Calculated properties

trigonal Al$_{2}$C$_{2}$CrNb$_{3}$ in P3m1, No. 156 | r²SCAN | enthalpy of formation: -0.45 eV/atom
hexagonal LaPt$_{5}$ in P6/mmm, No. 191 | PBEsol | enthalpy of formation: -0.74 eV/atom
cubic FeGaRhZr in F$\bar{4}$3m, No. 216 | HSE06 (remark: doubtful: it includes the strain energy of another functional's geometry) | enthalpy of formation: -0.54 eV/atom
trigonal F$_{6}$Se$_{2}$SiZn$_{3}$ in P$\bar{3}$m1, No. 164 | SCAN+rVV10 | enthalpy of formation: -2.06 eV/atom
PtSSe in R-3m, R-3m order with 38% unlike pairs | PET-OMat-S (machine-learned potential) (remark: doubtful: it includes the strain energy of another functional's geometry) | enthalpy of formation: -0.36 eV/atom
cubic CrRb$_{3}$Se$_{4}$ in I$\bar{4}$3m, No. 217 | r²SCAN (remark: doubtful: it includes the strain energy of another functional's geometry) | enthalpy of formation: -1.00 eV/atom
Hf2TiS2Se4 in P3m1 | LDA (remark: doubtful: it includes the strain energy of another functional's geometry) | enthalpy of formation: -1.45 eV/atom
monoclinic As$_{2}$Ga$_{6}$NP$_{3}$ in Pm, No. 6 | MACE-MPA-0+D3(BJ) (machine-learned potential) | enthalpy of formation: -0.32 eV/atom
YGa3 in I4/mmm | r2SCAN-L (remark: doubtful: it includes the strain energy of another functional's geometry) | enthalpy of formation: -0.47 eV/atom
tetragonal AlCoMnRh in P$\bar{4}$2m, No. 111 | LDA | enthalpy of formation: -0.37 eV/atom
Hf2TaMn3 in R-3m | MACE-MPA-0 (machine-learned potential) | enthalpy of formation: -0.25 eV/atom
monoclinic Bi$_{4}$P$_{4}$S$_{3}$Se$_{8}$Te in Pm, No. 6 | rev-vdW-DF2 | enthalpy of formation: -0.14 eV/atom
hexagonal AlIrU in P$\bar{6}$2m, No. 189 | PBEsol | enthalpy of formation: -0.55 eV/atom
LuHgSn2 in P4/nmm | r2SCAN+rVV10+SOC (remark: doubtful: it includes the strain energy of another functional's geometry) | enthalpy of formation: -0.41 eV/atom
KTlCdSnS4 in I222 | LDA (remark: doubtful: it includes the strain energy of another functional's geometry) | enthalpy of formation: -0.70 eV/atom
monoclinic Ba$_{2}$O$_{6}$SrW in C2/m, No. 12 | r²SCAN | enthalpy of formation: -3.02 eV/atom